First-principles data

Crystal & Symmetry & Functional & Result \\
\hline
Ni₄PdPt & F-43m & DFT-r2SCAN & unit-cell edge length a 6.621 Å; density 12.27 g/cm^3; average nearest-neighbor distance 2.473 Å; average bond length from Ni to its 6 closest atoms 2.341 Å \\
NiPd₂ & I4/mmm & DFT-r2SCAN & unit-cell edge length a 2.743 Å; lattice parameter c 10.86 Å; density 11.03 g/cm^3; average nearest-neighbor distance 2.577 Å; shortest Pd–neighbor distance in the first coordination shell 2.577 Å; longest Pd bond length in the first coordination shell 2.814 Å \\